[r2SCAN meta-GGA] K3In2Te4 (space group Pnnm), (021) surface: surface energy σ = 0.18 J/m^2
[r2SCAN+rVV10] ordered Sb₂Te₁.₅Se₁.₅ (space group Pmc2₁): total magnetic moment per atom = 0.00 μ_B/atom